Hf4Ta4Ti7Mn (space group P-43m), constrained to the Hf4Ta4MnRu7 lattice by DFT-PBEsol → mean distance to the nearest neighbour 2.684 Å, mean distance from the Ti site to its 8 nearest neighbours 2.752 Å
CoCuBi3 (space group P63mc), constrained to the CoCuSn3 lattice by DFT (r2SCAN) → mean distance to the nearest neighbour 2.588 Å, mean distance from the Bi site to its first shell of neighbours 2.673 Å
HT-TiPtGe, +3% shear, axes [001] and [100] by DFT (r2SCAN) → mean distance to the nearest neighbour 2.514 Å, shortest distance from Ge to its first shell of neighbours 2.436 Å, longest distance from Ge to its first shell of neighbours 2.851 Å
ZrCr6Ge6 (space group P6/mmm), -2.25% uniaxial deformation along [0001], cell otherwise fixed by DFT (r2SCAN) → mean distance to the nearest neighbour 2.502 Å, shortest distance from Zr to its first shell of neighbours 2.773 Å, longest distance from Zr to its first shell of neighbours 3.208 Å
Li2CdSi (space group F-43m), on the lattice of Li2ZnSi by DFT (r2SCAN) → mean distance to the nearest neighbour 2.599 Å, mean distance from the Cd site to its 8 nearest neighbours 2.599 Å
aluminum selenide (space group Pna21), +1.6% uniaxial deformation along [100], cell otherwise fixed by DFT (r2SCAN) → mean distance to the nearest neighbour 2.418 Å, shortest distance from Se to its first shell of neighbours 2.371 Å, longest distance from Se to its first shell of neighbours 3.266 Å
Na2MnSnS4 (space group I-4), constrained to the Na2MnSnSe4 lattice by DFT-PBEsol → mean distance to the nearest neighbour 2.569 Å, mean distance from the S site to its 4 nearest neighbours 2.727 Å
C10H10F6IN2P (space group C2/m), -1.5% (100) biaxial strain, out-of-plane dimension fixed by r²SCAN+D3(BJ) → mean distance to the nearest neighbour 1.262 Å, shortest distance from P to its first shell of neighbours 1.617 Å, longest distance from P to its first shell of neighbours 1.619 Å
Au6ZnGa (space group Cmmm), +1.5% shear, axes [010] and [100] by DFT (r2SCAN) → mean distance to the nearest neighbour 2.751 Å, shortest distance from Zn to its first shell of neighbours 2.704 Å, longest distance from Zn to its first shell of neighbours 3.073 Å
Ag2Cu4Pt (space group Imm2), +3.6% uniaxial deformation along [100], cell otherwise fixed by DFT (r2SCAN) → mean distance to the nearest neighbour 2.591 Å, shortest distance from Ag to its first shell of neighbours 2.658 Å, longest distance from Ag to its first shell of neighbours 2.916 Å
Ba2CaS3 (space group P-3m1), constrained to the Ba2SrS3 lattice by DFT (r2SCAN) → mean distance to the nearest neighbour 3.118 Å, mean distance from the Ca site to its 6 nearest neighbours 3.018 Å
SrCaHf2O6 (space group Pmn21) by DFT (r2SCAN) (remark: doubtful) → mean distance to the nearest neighbour 2.144 Å, lattice constant a 8.047 Å, lattice constant b 5.758 Å, mean distance from the Hf site to its 6 nearest neighbours 2.075 Å
Ti3Nb3Pb2 (space group R32), constrained to the Ti3Nb3Pt2 lattice by DFT (r2SCAN) → mean distance to the nearest neighbour 2.616 Å, mean distance from the Pb site to its 12 nearest neighbours 2.849 Å
SrRu2Ga5 (space group Immm), +4.5% shear, axes [010] and [100] by DFT (r2SCAN) → mean distance to the nearest neighbour 2.555 Å, shortest distance from Sr to its first shell of neighbours 3.269 Å, longest distance from Sr to its first shell of neighbours 3.981 Å
Co4PdPt3 (space group Cm), +2.25% shear strain between [100] and [010] by DFT-PBEsol → mean distance to the nearest neighbour 2.466 Å, shortest distance from Pt to its first shell of neighbours 2.575 Å, longest distance from Pt to its first shell of neighbours 2.892 Å
Co2Ag2Ir3 (space group Cm), +1.6% (001) biaxial strain, out-of-plane dimension fixed by DFT-PBEsol → mean distance to the nearest neighbour 2.566 Å, shortest distance from Ir to its first shell of neighbours 2.517 Å, longest distance from Ir to its first shell of neighbours 3.135 Å